Simulation summary

Calculations on the reaction MoBr4(g) + N2H4(g) → Mo(s) + N2(g) + 4 HBr(g) with ωB97M(2) with measured sublimation enthalpies (remark: the same calculation in ωB97M-V missed its lab check) yield a reaction enthalpy ΔH at T = 298 K of -0.79 eV. Calculations on the reaction Ru(dmbd)(CO)3(g) + 3 H2(g) → Ru(s) + 2 C2H4(g) + 3 CO(g) + 2 CH4(g) (dmbd: 2,3-dimethylbutadiene) with CCSD(T) with measured sublimation enthalpies yield a reaction enthalpy ΔH at T = 298 K of 0.89 eV. Calculations on the reaction Rh(EtCp)(cod)(g) + 0.9911 chd(g) → Rh(s) + 2.743 cyclo[C(CHCH3)CHCHCHCH](g) + 1.746 CH4(g) (chd: 1,3-cyclohexadiene, cod: 1,5-cyclooctadiene) with ωB97M-V with measured sublimation enthalpies (remark: this method missed its lab check) yield a reaction enthalpy ΔH at T = 298 K of 0.86 eV. Calculations on the reaction 3 MoCl4(g) + SiCl4(g) + 8 H2(g) → Mo3Si(s) + 16 HCl(g) with ωB97M(2) with measured sublimation enthalpies and rev-vdW-DF2's formation energy of the solid (remark: the same calculation in ωB97M-V missed its lab check) yield a reaction enthalpy ΔH at T = 298 K of 0.63 eV. With ωB97M-V with measured sublimation enthalpies and rev-vdW-DF2's formation energy of the solid, we obtain for the reaction Sc(acac)3(g) + 6 Al(CH3)3(g) → Al3Sc(s) + 3 Al(acac)(CH3)2(g) + 4 CH3CCH(g) + 10 H2(g) (acac: acetylacetonate) (remark: this method missed its lab check) a reaction enthalpy ΔH at T = 298 K of 8.87 eV. With ωB97M-V with measured sublimation enthalpies and rev-vdW-DF2's formation energy of the solid, we obtain for the reaction 3 Rh(CH2CHCH2)3(g) + 4 SiH4(g) → Rh3Si4(s) + 9 CH3CHCH2(g) + 7/2 H2(g) (remark: this method missed its lab check) a reaction enthalpy ΔH at T = 298 K of -13.12 eV. Calculations on the reaction IrCp(CO)2(g) + Al(CH3)3(g) + H2(g) → IrAl(s) + CpH(g) + 1/3 C2H2(g) + 2 CO(g) + 7/3 CH4(g) with ωB97M-V with measured sublimation enthalpies and rev-vdW-DF2's formation energy of the solid (remark: this method missed its lab check) yield a reaction enthalpy ΔH at T = 298 K of -1.42 eV. Calculations on the reaction TaCl5(g) + 2 SiCl4(g) + 13/2 H2(g) → TaSi2(s) + 13 HCl(g) with CCSD(T) with measured sublimation enthalpies and rev-vdW-DF2's formation energy of the solid yield a reaction enthalpy ΔH at T = 298 K of 7.75 eV. With CCSD(T) with measured sublimation enthalpies, we obtain for the reaction Ir(cod)Cp(g) + 35/4 CH3OH(g) → Ir(s) + 35/4 CO(g) + 13 CH4(g) (cod: 1,5-cyclooctadiene) a reaction enthalpy ΔH at T = 298 K of -4.00 eV. Calculations on the reaction Ni(dmap)2(g) + 3 SiH2I2(g) → NiSi2(s) + CH3N(CH3)CH2C(CH3)O(g) + CH3CHCH2(g) + CH3NCH2(g) + SiI2(g) + H2(g) + H2O(g) + 4 HI(g) (dmap: 1-dimethylamino-2-propoxide) with CCSD(T) with measured sublimation enthalpies and rev-vdW-DF2's formation energy of the solid yield a reaction enthalpy ΔH at T = 298 K of 4.21 eV. Calculations on the reaction TiCpCl3(g) + 21/2 SiH2Cl2(g) → TiSi2(s) + CpH(g) + 7 SiHCl3(g) + 3/2 SiCl2(g) + 13/2 H2(g) with ωB97M(2) with measured sublimation enthalpies and rev-vdW-DF2's formation energy of the solid (remark: the same calculation in ωB97M-V missed its lab check) yield a reaction enthalpy ΔH at T = 298 K of 2.10 eV. Calculations on the reaction RhCp(CO)2(g) + AlI3(g) + 1/2 H2(g) → RhAl(s) + CpH(g) + 2 CO(g) + 3/2 I2(g) with ωB97M(2) with measured sublimation enthalpies and rev-vdW-DF2's formation energy of the solid (remark: the same calculation in ωB97M-V missed its lab check) yield a reaction enthalpy ΔH at T = 298 K of 2.06 eV. Calculations on the reaction Pt(CH3)2(cod)(g) + SiH3N(CH3)2(g) → PtSi(s) + CH3NCH2(g) + 5 C2H2(g) + 6 H2(g) (cod: 1,5-cyclooctadiene) with ωB97M(2) with measured sublimation enthalpies and rev-vdW-DF2's formation energy of the solid (remark: the same calculation in ωB97M-V missed its lab check) yield a reaction enthalpy ΔH at T = 298 K of 10.97 eV. Calculations on the net ALD reaction IrH(PF3)4(g) + 1/3 Si3H8(g) → IrSi(s) + 11/6 H2(g) + 4 PF3(g) with CCSD(T) with measured sublimation enthalpies and rev-vdW-DF2's formation energy of the solid yield a reaction enthalpy ΔH at T = 298 K of 0.88 eV.